Formula	Symmetry	Case	Theory	Remark	Result
H_i in a melt-quenched a-InGaZnO4 model, dT/dt = -3 K/ps during the quench	-	structure 2, 168 atoms per cell, EF = EC, μ = ½E(H2)	r2SCAN	a learned potential made the glass; the activation energy is too high, to judge by measurements	lowest formation energy plus long-range migration barrier (charge +1) 0.18 eV
P21/c HfO2 with 6.25% of the cations replaced by Cd, charge-balanced by O vacancies at 3.12% site concentration	-	σ = 0, single SQS configuration, Hf30Cd2O62	r2SCAN+rVV10	not checked against measurements	Hill bulk modulus 207 GPa; Hill shear modulus 94 GPa
CaNiIn4	Cmcm	r2SCAN structure, axes a < c < b	r2SCAN + Boltzmann transport with a constant mean free path	this method missed its lab check	ordinary weak-field Hall coefficient at 295 K (negative if electron-like) (field along a) 0.989 ×10⁻¹⁰ m³/C; ordinary weak-field Hall coefficient at 295 K (negative if electron-like) (field along b) 1.11 ×10⁻¹⁰ m³/C; ordinary weak-field Hall coefficient at 295 K (negative if electron-like) (field along c) 3.61 ×10⁻¹⁰ m³/C; ordinary weak-field Hall coefficient at 295 K (negative if electron-like) (averaged over directions) 1.90 ×10⁻¹⁰ m³/C
gas-phase formation of CoH(CO)3 and CH2CHCH2SiH2SiH3 from Co(CH2CHCH2)(CO)3 and Si2H6 via ligand exchange	-	-	PW6B95-D3(BJ)//ωB97X-D3(BJ)	not checked against measurements	reaction enthalpy at 298 K 64.2 kJ/mol